With r2SCAN with HSE06 band edges, we obtain for the V_Si defect in thortveitite-type Y2Si2O7 (remark: further charges may be stable) an emission FWHM at 300 K for hole capture in charge state -4 of 0.57 eV.